Calculated properties

Crystal	Symmetry	System	Theory	Volume per atom [Å3/atom]
La$_{2}$Co$_{15}$Al$_{2}$	R$\bar{3}$m, #166	-	r²SCAN	13.4
LuOF	P4/nmm	-	r2SCAN+rVV10	12.8
BaPtSi$_{3}$	I4mm, #107	-	r2SCAN+rVV10	19.5
Mg$_{2}$I$_{2}$O$_{9}$	P1, #1	-	r²SCAN	11.1
Mn$_{2}$TaO$_{6}$	P4$_{2}$/mnm, #136	-	PBE	10.4
Mn$_{3}$Sb$_{2}$Te	Cmcm, #63	-	r²SCAN	22.8
LiLa(CO$_{3}$)$_{2}$	C2/c, #15	-	r2SCAN+rVV10	11.2
LiNi2B	R-3m	-	r²SCAN	10.1
CsLa$_{2}$Ni$_{2}$Se$_{2}$	R$\bar{3}$m, #166	-	r2SCAN+rVV10	27.7
La$_{2}$HgThO$_{6}$	R$\bar{3}$m, #166	-	HSE06	17.4
BBi$_{3}$N	P2, #3	non-spin-polarized	r²SCAN	26.1
lutetium tellurate	P$\bar{3}$1c, #163	-	r²SCAN	13.0